DFT-r2SCAN predicts that Sr on Hf's site next to interstitial Li in monoclinic HfO2 in P21/c (charge -1) has a q_Bader(O) for one atom 3.0 Å from the defect center (lower of 2 distinct values at this distance) of -1.34 e, a q_Bader(O) for one atom 3.0 Å from the defect center (higher of 2 distinct values at this distance) of -1.28 e, a net Bader charge of one oxygen atom located 3.3 Å from the centre of the defect of -1.28 e, a net Bader charge of one oxygen atom located 3.4 Å from the centre of the defect of -1.33 e, a net Bader charge of one oxygen atom located 3.6 Å from the centre of the defect of -1.34 e and a net Bader charge of one oxygen atom located 3.7 Å from the centre of the defect of -1.35 e.